Compound; Space group; System; Theory; Remark; Result
Ta2Te2Se; C2/m, #12; sheet, 1L; r2SCAN+D3(BJ); -; near-Fermi-level density of states (DOS, window half-width ≈ 0.2 eV) 0.419 states/eV per atom
Hf2Zr7; P-62m; (10-10) surface, 7.5 Å film; DFT-HSE06; -; near-Fermi-level density of states (DOS, window half-width ≈ 0.2 eV) 1.240 states/eV per atom
Sc2Ir6B; Fm-3m; (111) surface, 18.4 Å film; DFT (LDA); -; near-Fermi-level density of states (DOS, window half-width ≈ 0.2 eV) 0.684 states/eV per atom
Zr2V3Ru; P6_3/mmc, #194; (10-10) surface, 4.5 Å thin film; DFT-HSE06; -; near-Fermi-level density of states (DOS, window half-width ≈ 0.2 eV) 0.777 states/eV per atom
L12 MnPt3; Pm-3m, #221; (311) surface, 5.8 Å thin film; PBEsol+SOC; -; "near-Fermi-level density of states (DOS, window half-width ≈ 0.2 eV) 1.055 states/eV per atom; largest local spin magnetic moment μ_spin 3.912 Bohr magnetons; maximum magnitude of the site-projected orbital moment 0.044 Bohr magnetons"
Ta5Ru6Cu; Immm; (001) surface, 6.6 Å film; DFT-PBEsol; -; near-Fermi-level density of states (DOS, window half-width ≈ 0.2 eV) 0.911 states/eV per atom
layered perovskite SRO214; I4/mmm, #139; (001) surface, 12.7 Å thin film; DFT-HSE06; -; near-Fermi-level density of states (DOS, window half-width ≈ 0.2 eV) 0.415 states/eV per atom
LaYCu2Si2; P-3m1, #164; (11-20) surface, 6.2 Å thin film; DFT-r2SCAN; doubtful: the cells may differ in a second way, such as a distortion that only some of them made, so their differences needn't come from the stated change; near-Fermi-level density of states (DOS, window half-width ≈ 0.2 eV) 0.733 states/eV per atom
Cu2ZrTe3; C2/m; (001) surface, 14.3 Å film; DFT-PBEsol; -; near-Fermi-level density of states (DOS, window half-width ≈ 0.2 eV) 0.103 states/eV per atom
Hf2CoGe2; P4/mbm, #127; (100) surface, 6.2 Å thin film; r2SCAN+rVV10; -; near-Fermi-level density of states (DOS, window half-width ≈ 0.2 eV) 1.017 states/eV per atom
TiAl5; C2/m, #12; (100) surface, 11.7 Å thin film; DFT-r2SCAN; -; near-Fermi-level density of states (DOS, window half-width ≈ 0.2 eV) 0.657 states/eV per atom
Pt3Si; Pnma; (100) surface, 13.8 Å film; DFT-PBEsol; -; near-Fermi-level density of states (DOS, window half-width ≈ 0.2 eV) 0.391 states/eV per atom